Calculated properties

CsPbClBr2 in P4/mmm | HSE06 | calculated VBM–CBM gap 2.5 eV; vs lab value: CsPbClBr2 (phase not stated): band gap 2.57 eV (polycrystal)
InAlN2 in Cm | LAK | calculated VBM–CBM gap 1.9 eV; vs lab value: Al0.5In0.5N (alloy, wurtzite, P63mc): optical gap 2.56 eV (film, sputtered on sapphire, degenerate n-type 10^20-10^21 cm-3, Burstein-Moss shifted)
Pb2CGe in Pmn21 | PW91 | calculated VBM–CBM gap 0.0 eV
BeSnCTe in I212121, external pressure of 3 GPa | PBEsol | calculated VBM–CBM gap 0.0 eV
NaI in Cmmm | HSE06@PBE | calculated VBM–CBM gap 3.3 eV; vs lab value: NaI (phase not stated): band gap 5.9 eV (single crystal, direct)
InGaAl2N4 in P3m1 | PBE | calculated VBM–CBM gap 1.2 eV
RbLiTa2O6 in Fm-3m, constrained to the CsLiTa2O6 lattice | PBEsol | calculated VBM–CBM gap 2.1 eV
Ge3Si13 in Cm, -1.6% biaxial strain in the (001) plane | GFN1-xTB (tight binding) | calculated VBM–CBM gap 0.3 eV
Cu2PtNi in P3m1 | PBE | calculated VBM–CBM gap 0.0 eV
Hf3WO8 in P-4m2 | HSE06 | calculated VBM–CBM gap 0.0 eV
SnSi5 in P3m1 | PBE (remark: doubtful: so small a gap may close between the k-points) | calculated VBM–CBM gap 0.1 eV
GaAlAsSb in R3m, -2% isotropic strain within the (10-10) plane | PBE | calculated VBM–CBM gap 0.2 eV